Calculated properties

* H-passivated GaN(0001), neutral Mg atom on Ga's site, H coverage of 3/4 monolayer, surface supercell of 1.05 nm²: r2SCAN+rVV10 (remark: this method missed its lab check; the polar slab has an unscreened field) segregation energy from the fifth atomic layer to the top atomic layer (a threefold site) (negative if favourable) -0.33 eV, segregation energy from the fifth atomic layer to the third atomic layer (negative if favourable) 0.05 eV